Computed values

transition-state theory on optB88-vdW//r2SCAN+rVV10 run on bare Ir(111), reaction Hf(NMe2)4 → C8H23HfN4* + H* (by C-H scission; Hf(NMe2)4 = tetrakis(dimethylamido)hafnium) at a full inhibitor layer of aniline (bound by aniline → aniline*; 1.3 per nm²), 1.59 nm² cell, gas at 10 Pa (remark: not checked against measurements; an unconfirmed saddle; with estimated vibrations) finished: Arrhenius activation energy of the reaction from the adsorbed state (250 °C) = 0.71 eV, log10 of the rate constant of the reaction from the adsorbed state in s⁻¹ (250 °C) = 0.9, log10 of the reverse rate constant in s⁻¹ (250 °C) = 4.8, log10 of the reaction probability per collision (250 °C) = -6.2
transition-state theory on r2SCAN+rVV10 run on clean (111) surface of copper, reaction MoCl5 → MoCl4* + Cl* at a full inhibitor layer of acetic acid (bound by AcOH → C2H3O2* + ½ H2; 6.7 per nm²), less one molecule per cell,, lateral cell area 1.48 nm², under 10 Pa of gas (remark: not checked against measurements; from a constrained structure, not a true saddle; the adsorbed precursor is ionized, so this holds only at about one per cell; the inhibitors move aside, over an unknown barrier; the top may be a constrained point on the way into the layer; with estimated vibrations) finished: Arrhenius activation energy of the reaction from the adsorbed state (400 °C) = 0.14 eV, log10 of the prefactor of the reaction from the adsorbed state in s⁻¹ (400 °C) = 12.7
transition-state theory on rev-vdW-DF2//r2SCAN+rVV10 run on clean TiN(100), reaction Mo(MeCp)(CO)2(NO) → O* + C8H7MoNO2* (Mo(MeCp)(CO)2(NO) = dicarbonyl(methylcyclopentadienyl)(nitrosyl)molybdenum) at a full inhibitor layer of aniline (bound by aniline → C6H6N* + ½ H2; 4.5 per nm²), lateral cell area 1.78 nm², under 10 Pa of gas (remark: not checked against measurements; from a constrained structure, not a true saddle; its electronic state is in doubt; with estimated vibrations) finished: Arrhenius activation energy of the reaction from the adsorbed state (250 °C) = 3.90 eV, log10 of the rate constant of the reaction from the adsorbed state in s⁻¹ (250 °C) = -27.1
transition-state theory on optB88-vdW//r2SCAN+rVV10 run on amorphous HfO₂ surface bearing 6.7 OH groups per nm², reaction [C4H9S]* + HfCpCl3 → Cl* + [C4H9S]Hf(C5H5)Cl2 (HfCpCl3 = trichloro(cyclopentadienyl)hafnium) at a full inhibitor layer of butanethiol (bound by BuSH + OH* → C4H9S* + H2O; 3.3 per nm²), lateral cell area 1.19 nm², under 10 Pa of gas (remark: not checked against measurements; from a constrained structure, not a true saddle; one patch of a glass that a learned potential made; the constraint may raise the top; the products lie above the transition state; with estimated vibrations) finished: Arrhenius activation energy of the reaction from the adsorbed state (250 °C) = 1.15 eV, log10 of the rate constant of the reaction from the adsorbed state in s⁻¹ (250 °C) = 2.0, log10 of the reaction probability per collision (250 °C) = -2.8